DFT results

r2SCAN run on rock-salt TiC (space group Fm-3m), Cd substituting for Ti, 1 in 16 finished: substitution energy = 7.63 eV
PBEsol run on orthorhombic LuFeO3 (space group Pnma), (100) surface, 5.5 Å film (remark: doubtful: the result may have an error that comes from the set-up or the analysis) finished: largest on-site spin moment = 2.427 μB
PBEsol+DMFT run on MnFe₂Ni intermetallic (space group P3m1, trigonal) finished: largest long-lived d-shell local moment in the paramagnetic state = 3.177 μB, largest instantaneous d-shell moment m_inst = 3.441 μB
r2SCAN run on YZn3N3 (space group P63/mmc) finished: a-axis length = 3.400 Å, cell length c = 17.22 Å
LDA run on discandium carbide (space group P-3m1, trigonal), Ag-on-Sc substitution (Ag_Sc), 12.5% Ag finished: DOS near EF (about ±0.4 eV) = 0.615 states/eV per atom
GAM run on NbGeAs (space group P4/nmm), neutral Nb-on-Ge antisite, 24-atom cell, from the pure elements (remark: doubtful: it includes the strain energy of another functional's geometry) finished: defect formation enthalpy ΔHf = 2.60 eV
r2SCAN run on Fe₃Al₄ intermetallic (space group C2/m, monoclinic) finished: net spin moment = 0.84 Bohr magnetons per atom
r2SCAN+SOC run on ScHfZr₂N (scandium hafnium zirconium nitride) (space group P2/m, monoclinic), W-on-Zr substitution (W_Zr), 1 in 12 (remark: doubtful: it includes the strain energy of another functional's geometry) finished: substitution energy = 1.70 eV